First-principles data

Calculations on Ge2H6Zn [P2_1/c] with revM06 yield a theoretical smallest direct gap of 5.254 eV.
Calculations on CoPt3Pd4 [C2/m] with r²SCAN yield a volume of 15 Å³ per atom.
With PBEsol+DMFT, we obtain for wolframite-type nickel(II) tungstate (+4.5% strain applied along the [010] axis) a largest lasting moment of a d shell in the paramagnet of 1.861 μB and a largest instantaneous moment of a d shell of 1.903 μB.
With PBEsol, we obtain for CoNi4Cu3 [P2/m] (-1% biaxial strain in the (001) plane) a lattice constant a of 4.255 Å, a lattice constant b of 2.434 Å, a lattice constant c of 8.165 Å, a density of 9.509 g/cm³, a mean distance to the nearest neighbour of 2.431 Å and a shortest distance from Co to its first shell of neighbours of 2.424 Å.
Calculations on BaCaAg2As2 [P-3m1] with r2SCAN+D3(BJ) yield a theoretical band gap of 0.2 eV.
With PBEsol, we obtain for CsLiZrF6 [P-31c] a hole mass (harmonic mean over directions) of 2.014 m_e and an energy relative to the P312 order of -0.135 meV/atom.
Calculations on Cu9Hg2Ge [P4/mmm] with HISS yield a density of states within about 0.4 eV of the Fermi level of 0.194 states/eV per atom.
With PBEsol, we obtain for SrMg2InGe [I4mm] a density of states within about 0.2 eV of the Fermi level of 0.276 states/eV per atom.
With vdW-DF2, we obtain for GaGe [F-43m] a volume of 28 Å³ per atom.
With r²SCAN, we obtain for SrSnS3 [Cmcm] a bulk modulus of 63 GPa.
With PBEsol, we obtain for Ni2AuCuSn4 [P-3m1] a lowest optical phonon at the zone centre (negative if imaginary) of 68.35 cm⁻¹.
With r²SCAN, we obtain for InAlPSb [P3m1] a density of states within about 0.2 eV of the Fermi level of 0.028 states/eV per atom, a shear modulus (Hill average) of 30.95 GPa, a Young's modulus (Hill average) of 78.91 GPa, an elastic constant C11 of 99.69 GPa, an elastic constant C12 of 37.93 GPa and an elastic constant C13 of 30.33 GPa.